DFT results

Q: What does HSE06 ΔSCF on r2SCAN geometries give for a Ga atom (neighbours O at 1.88, 1.94, 1.98 and 2.04 Å; H at 1.67 Å; nearest metal In at 3.17 Å; 1.67 Å from the defect) at an O vacancy holding one H (charge -1; as H on metal; the missing O was bonded to 3 In and 1 Ga; nearest metals In at 1.9 Å, Ga at 2.1 Å, In at 2.1 Å, In at 2.6 Å and In at 3.3 Å) in amorphous In-Ga oxide (In:Ga = 2:1) (remark: not checked against measurements; a learned potential made the glass; the structure isn't a minimum in HSE06; it may ionize in a larger cell; metals trap two of the electrons, and in HSE06 such forms are almost never as stable as charge +1; without the cell's charged background, about 0.2 eV higher per unit of positive charge)?
A: The Ga 2p core-level binding energy shift relative to the Ga average in the defect-free film is -0.06 eV.

Q: What does LAK ΔSCF on r2SCAN geometries give for a Ga atom (neighbours O at 1.81, 1.87, 1.99 and 2.08 Å; H at 1.59 Å; nearest metal Ga at 3.04 Å; 1.58 Å from the defect) at an O vacancy with one H 3.2 Å away (charge -1; as H on metal; the missing O was bonded to 3 In and 1 Ga; the metals nearest to the vacant site are Ga at 1.7 Å, In at 1.8 Å, In at 2.5 Å, Ga at 3.6 Å and Ga at 3.7 Å) in non-crystalline In-Ga oxide of metal composition In:Ga = 1:1 (remark: not checked against measurements; a learned potential made the glass; metals trap two of the electrons, and in HSE06 such forms are almost never as stable as charge +1; without the cell's charged background, about 0.2 eV higher per unit of positive charge)?
A: The Ga 2p core-level binding energy shift relative to the Ga average in the defect-free film is -0.16 eV.

Q: What does LAK ΔSCF on r2SCAN geometries give for the metal atom (of those within 4 Å) whose 1s level changes most at interstitial H (charge +1) in non-crystalline Ga-Zn oxide of metal composition Ga:Zn = 1:5 (remark: not checked against measurements; a learned potential made the glass; without the cell's charged background, about 0.2 eV higher per unit of positive charge; some sites include a lasting rearrangement of the glass)?
A: The Ga 2p binding energy minus its mean value in the defect-free film (averaged over 6 Ga sites) is 0.35 eV, the minimum Ga 2p core-level shift (CLS) across 6 Ga sites, referenced to the mean Ga binding energy in the defect-free film is -0.19 eV, the shift in Ga 2p core-electron binding energy (ΔCEBE) from the Ga average of the film without defects, maximum of 6 gallium sites is 0.66 eV, the Zn 2p binding energy minus its mean value in the defect-free film (averaged over 22 Zn sites) is 0.20 eV, the minimum Zn 2p core-level shift (CLS) across 22 Zn sites, referenced to the mean Zn binding energy in the defect-free film is -0.42 eV and the shift in Zn 2p core-electron binding energy (ΔCEBE) from the Zn average of the film without defects, maximum of 22 zinc sites is 0.89 eV.

Q: What does r2SCAN ΔSCF give for a Ga atom (neighbours O at 1.84, 1.89, 1.89, 1.93 and 2.23 Å; nearest metal Ga at 2.86 Å; 3.77 Å from the defect) at an O vacancy (charge +2; the missing O was bonded to 3 Ga; nearest metals Ga at 2.1 Å, Ga at 2.6 Å, Ga at 2.7 Å, Ga at 2.9 Å and Ga at 3.8 Å) in non-crystalline Ga-Zn oxide of metal composition Ga:Zn = 5:1 (remark: not checked against measurements; a learned potential made the glass; includes a lasting rearrangement of the glass; without the cell's charged background, about 0.2 eV higher per unit of positive charge)?
A: The Ga 2p core-level binding energy shift relative to the Ga average in the defect-free film is 0.06 eV.

Task: estimate the r2SCAN ΔSCF result for a Ga atom (neighbours O at 1.98, 2.01, 2.03, 2.07 and 2.32 Å; H at 1.59 Å; nearest metal In at 3.20 Å; 1.59 Å from the defect) at interstitial H (charge -1; as H on metal; nearest metals Ga at 1.6 Å, Ga at 2.9 Å, In at 3.0 Å, Zn at 3.5 Å and Ga at 3.5 Å) in In-Ga-Zn oxide (amorphous, 3:2:1 metal atomic ratio) (remark: not checked against measurements; a learned potential made the glass; usually not the lowest form at this charge; without the cell's charged background, about 0.2 eV higher per unit of positive charge).
Answer: Ga 2p core-level binding energy shift relative to the Ga average in the defect-free film -0.45 eV

Q: What does HSE06 ΔSCF on r2SCAN geometries give for a Ga atom (neighbours O at 1.86, 1.89, 1.91, 2.03 and 2.08 Å; nearest metal Ga at 3.03 Å; 2.99 Å from the defect) at an O vacancy (charge +2; the missing O was bonded to 3 Ga; nearest metals Ga at 1.9 Å, Ga at 2.2 Å, Ga at 2.8 Å, Ga at 3.0 Å and Ga at 3.3 Å) in non-crystalline In-Ga oxide of metal composition In:Ga = 1:5 (remark: not checked against measurements; a learned potential made the glass; includes a lasting rearrangement of the glass; without the cell's charged background, about 0.2 eV higher per unit of positive charge)?
A: The Ga 2p core-level binding energy shift relative to the Ga average in the defect-free film is -0.81 eV.

Q: What does r2SCAN ΔSCF give for a Ga atom (with a share of the trapped electrons; neighbours O at 1.95, 1.97, 1.99 and 2.04 Å; nearest metal Ga at 2.44 Å; 2.59 Å from the defect) at interstitial H (charge -1; as a hydroxyl; nearest metals Ga at 2.4 Å, Ga at 2.6 Å, Ga at 3.0 Å, Ga at 3.4 Å and Ga at 3.4 Å) in amorphous Ga$_{2}$O$_{3}$ (remark: not checked against measurements; a learned potential made the glass; metals trap two of the electrons; includes a lasting rearrangement of the glass; without the cell's charged background, about 0.2 eV higher per unit of positive charge)?
A: The Ga 2p core-level binding energy shift relative to the Ga average in the defect-free film is -0.29 eV.

Q: What does LAK ΔSCF on r2SCAN geometries give for a Ga atom (with a share of the trapped electrons; neighbours O at 1.85, 1.85 and 1.99 Å; nearest metal Ga at 2.41 Å; 1.76 Å from the defect) at an O vacancy with one H 2.2 Å away (charge -1; as H on metal; the missing O was bonded to 1 In and 2 Ga; the metals nearest to the vacant site are Ga at 1.0 Å, Ga at 1.8 Å, In at 2.7 Å, In at 3.0 Å and Zn at 3.4 Å) in amorphous In-Ga-Zn oxide (In:Ga:Zn = 2:1:1) (remark: not checked against measurements; a learned potential made the glass; metals trap two of the electrons, and in HSE06 such forms are almost never as stable as charge +1; without the cell's charged background, about 0.2 eV higher per unit of positive charge)?
A: The Ga 2p core-level binding energy shift relative to the Ga average in the defect-free film is -0.57 eV.

Q: What does LAK ΔSCF on r2SCAN geometries give for a Ga atom (with a share of the trapped electrons; neighbours O at 1.93, 1.94 and 1.94 Å; nearest metal Ga at 2.42 Å; 5.1 Å from the defect) at an O vacancy holding one H (charge -1; as H on metal; the missing O was bonded to 2 Ga; nearest metals Ga at 1.9 Å, Ga at 2.3 Å, Zn at 2.6 Å, Ga at 2.9 Å and Zn at 3.0 Å) in In-Ga-Zn oxide (amorphous, 1:4:1 metal atomic ratio) (remark: not checked against measurements; a learned potential made the glass; metals trap two of the electrons, and in HSE06 such forms are almost never as stable as charge +1; without the cell's charged background, about 0.2 eV higher per unit of positive charge)?
A: The Ga 2p core-level binding energy shift relative to the Ga average in the defect-free film is -0.22 eV.

Task: estimate the r2SCAN ΔSCF on HSE06 geometries result for a Ga atom (bonded to 3 N at 1.99 to 2.12 Å and 1 Al at 2.76 Å; 1.8 Å from the defect's centre; 3.3 Å into the Al0.25Ga0.75N from the interface at the Ga face (0001) of Al0.25Ga0.75N) at an N vacancy (charge -1; 4.0 Å into the Al0.25Ga0.75N from the interface at the Ga face (0001) of Al0.25Ga0.75N) in a stack of Al$_{2}$O$_{3}$ on (0001)-oriented Al$_{0.25}$Ga$_{0.75}$N (remark: atoms' shifts narrowly missed their lab check; one small model of the interface; the glass has partly ordered).
Answer: E$_{B}$(Ga 2p, with defect) − E$_{B}$(Ga 2p, same atom without defect) -1.14 eV

Q: What does r2SCAN ΔSCF give for a Ga atom (with a share of the trapped electrons; neighbours O at 1.87, 1.89 and 1.92 Å; nearest metal Zn at 2.35 Å; 3.46 Å from the defect) at interstitial H (charge -1; as a hydroxyl; nearest metals Zn at 2.6 Å, In at 2.7 Å, Ga at 3.4 Å, Ga at 3.5 Å and Zn at 3.6 Å) in low-density a-InGaZnO$_{4}$ model with ρ = 5.24 g·cm⁻³ (remark: not checked against measurements; a learned potential made the glass; metals trap two of the electrons, and in HSE06 such forms are almost never as stable as charge +1; includes a lasting rearrangement of the glass; without the cell's charged background, about 0.2 eV higher per unit of positive charge)?
A: The Ga 2p core-level binding energy shift relative to the Ga average in the defect-free film is -0.43 eV.

Q: What does HSE06 ΔSCF on r2SCAN geometries give for a metal with a share of the trapped electrons at an O vacancy holding one H (charge -1; with two electrons trapped on metals) in non-crystalline Ga-Zn oxide of metal composition Ga:Zn = 2:1 (remark: not checked against measurements; a learned potential made the glass; without the cell's charged background, about 0.2 eV higher per unit of positive charge; some sites may ionize in a larger cell; some sites include a lasting rearrangement of the glass)?
A: The Ga 2p binding energy minus its mean value in the defect-free film (averaged over 40 Ga sites) is -0.63 eV, the minimum Ga 2p core-level shift (CLS) across 40 Ga sites, referenced to the mean Ga binding energy in the defect-free film is -1.19 eV, the shift in Ga 2p core-electron binding energy (ΔCEBE) from the Ga average of the film without defects, maximum of 40 gallium sites is -0.19 eV, the average Ga 2p BE shift for the 3 sites with 2 O and 1 H nearest neighbors (vs. the Ga mean in the defect-free film) is -0.38 eV, the Ga 2p core-level shift (CLS) averaged over the 32 sites with 3 O as bonded neighbours and referenced to the mean Ga binding energy in the defect-free film is -0.66 eV and the average Ga 2p BE shift for the 3 sites with 3 O and 1 H nearest neighbors (vs. the Ga mean in the defect-free film) is -0.44 eV.